Simulation summary

* Al–Ga co-doped polar o-phase Hf$_{0.5}$Zr$_{0.5}$O$_2$ (Pca2_1) with Al on 3.12% and Ga on 3.12% of cation sites, compensated by vacancies on 1.56% of O sites, at zero stress, single quasirandom Hf$_{15}$Zr$_{15}$AlGaO$_{63}$ supercell without domain walls, tensor axes: 1 long axis, 3 along P (P = 0 in fluorite): DFT-PBEsol (remark: not checked against measurements) piezoelectric constant d33 -2.4 pm/V, piezoelectric constant d31 -4.9 pm/V, piezoelectric constant d32 -2.2 pm/V, piezoelectric constant d15 -7.6 pm/V, piezoelectric constant d24 18.4 pm/V, piezoelectric constant d33,f of a clamped film (along c) -4.37 pm/V
* Sc(acac)3 adsorbed on Sc/Si-terminated ScSi(010) (axes c < a < b), acac: acetylacetonate: RPBE//rev-vdW-DF2 (remark: the same calculation in rev-vdW-DF2 missed its lab check; the program warned about an electronic state) adsorption energy (negative if bound) -2.20 eV, formation energy (against Sc(s), CH4(g), H2O(g) and H2(g)) 10.84 eV
* cubic Mo in Im-3m, no. 229, hop of a single In impurity into an adjacent Mo vacancy, d = 2.73 Å, Δ(x, y, z) = (0.5, 0.5, 0.5) in fractional coordinates: LAK + a wind-force scattering model (remark: the same calculation in r2SCAN missed its lab check; its sign is often wrong in transition metals) electron-wind coefficient K, the wind's effective charge times the resistivity (negative if pushed along the electron flow) (current along the jump) 29 μΩ cm
* HF-covered hydroxylated α-Al$_2$O$_3$(0001) (bridging OH 15.3 nm⁻², HF 2.9 nm⁻²), 1.37 nm² slab cell: r²SCAN+rVV10 (remark: a rebuilt layer, which a real surface needn't reach; from a provisional projection) mean F-Al ICOHP (added F bonded to 2 Al) -4.88 eV, mean F-Al bond order ICOBI (added F bonded to 2 Al) 0.34
* orthorhombic Ru$_2$Si in Pnma, no. 62, silicon-site vacancy: DFT (r2SCAN) relaxation volume (192-site supercell) -5.7 Å³, distance from the vacant site to the nearest Ru atom 2.29 Å
* the gas-phase reaction Zr(N(CH3)2)4 + cyclo[OSiH2OSiH2] → Zr(OSiH2OSiH2N(CH3)2)(N(CH3)2)3, second reactant: a molecular model of a siloxane ring of two Si; surface modeled: silica: r²SCAN-D4//ωB97X-D3(BJ) (remark: not checked against measurements) transition-state enthalpy at 298 K (relative to the separated reactants, singlet path, step 2 of 2) -119.6 kJ/mol
* Dy2O3 in Ia-3, As on Dy's site, on the 8a site with 6 O neighbours at a mean 2.28 Å, with the pure elements as reservoirs: rev-vdW-DF2 with HSE06 band edges (remark: the guest's 4f shell is frozen; not checked against measurements) formation energy with Fermi level in mid gap 6.90 eV, most stable charge with Fermi level in mid gap 0.00 e
* F on O's site in amorphous InGaZnO4, at an O site originally bonded to Ga at 1.92 Å, Zn at 2.00 Å, Ga at 2.11 Å, In at 2.25 Å, Fermi level at the conduction band minimum, against ½F2 and ½O2: DFT (r2SCAN) (remark: a learned potential made the glass; not checked against measurements; one site in one model; in a larger cell the conduction band may take its electrons) formation energy (charge -1) 0.72 eV